DFT results

Calculations on GaPd$_3$Ba$_3$Si$_2$Ge$_6$ in Fmm2, #42 with PET-OMAD-S (machine-learned potential) yield a compression modulus of 74 GPa. With r²SCAN, we obtain for a (001) film of BaSnBi2 (about 9 Å thick (on the ordered crystal's own axes), with P for the outermost Bi) (remark: doubtful: the cells may differ in a second way, such as a distortion that only some of them made, so their differences needn't come from the stated change) a density of states within about 0.2 eV of the Fermi energy of 0.534 states/eV per atom.